[PBEsol] As1 Ga3 Sb2 (space group Cc), Cc order: volume = 27 Å^3/atom